Al2TiYO6 in I-42m, at the lattice parameters of YLuAl2O6 | r2SCAN | magnetic moment per atom: 0.10 μB per atom
Nb2Cu2MnO8 in C2/c | PBE+U | magnetic moment per atom: 0.23 μB per atom
Cr2MgTe4 in Fd-3m, under an applied pressure of 5 GPa | LDA | magnetic moment per atom: 0.86 μB per atom
MnAl3 in Pm-3m | r2SCAN | magnetic moment per atom: 0.82 μB per atom
NiPtFe in P3m1, +3% equibiaxial strain in (0001), other strain components zero | PBEsol | magnetic moment per atom: 1.28 μB per atom
stannite copper iron tin sulphide | LDA | magnetic moment per atom: 0.43 μB per atom
Ga3CoMgO7 in Cmme | PBE+U | magnetic moment per atom: 0.00 μB per atom
FeBiSc2O6 in Cm | PBEsol | magnetic moment per atom: 0.50 μB per atom
L12 MnPt3 | PBE | magnetic moment per atom: 1.10 μB per atom; vs measured: saturation moment per atom = 1.01 μB (Cu3Au type, 0 K, ordered state)
gupeiite (triiron silicide) | LDA | magnetic moment per atom: 1.29 μB per atom; vs measured: saturation moment per atom = 1.2 μB (DO3, extrapolated to 0 K)
CsCl-type CoHf | PBE | magnetic moment per atom: 0.46 μB per atom
Cr5B4C2 in Cmmm | PBE | magnetic moment per atom: 0.00 μB per atom
Au6PtGd3B2 in R-3m | PBE+U | magnetic moment per atom: 1.88 μB per atom
Ti4TaN5 in P-6m2 | MS2 | magnetic moment per atom: 0.29 μB per atom
Sr2RuTiO6 in P4/mmm, +1.6% biaxial strain in the (001) plane, other dimensions held | LDA (remark: doubtful) | magnetic moment per atom: 0.02 μB per atom
GdK3O3 in C2/m | PBE+U | magnetic moment per atom: 1.00 μB per atom
Pt2YGdSb2 in R3m | PBEsol | magnetic moment per atom: 1.17 μB per atom
VTiS4 in P-3m1 | PBE | magnetic moment per atom: 0.08 μB per atom
VOCl in Pmmn, +2.25% biaxial strain in the (001) plane | LDA (remark: doubtful: it relaxed to a cell whose proportions differ from the given one's by over 8%) | magnetic moment per atom: 0.67 μB per atom
FeCo in Fd-3m | PBE (remark: doubtful) | magnetic moment per atom: 1.80 μB per atom; vs measured: FeCo (Pm-3m): saturation moment per atom = 2.5 μB (0 K)
ordered VS1.5Te0.5 in Imm2 | r²SCAN+rVV10 | magnetic moment per atom: 0.33 μB per atom
NiB2C2 in Pnnm | PBE | magnetic moment per atom: 0.00 μB per atom
NbRuO4 in Cmmm | revPBE | magnetic moment per atom: 0.06 μB per atom
VS2 (vanadium(IV) sulfide), two-dimensional crystal | PBE | magnetic moment per atom: 0.16 μB per atom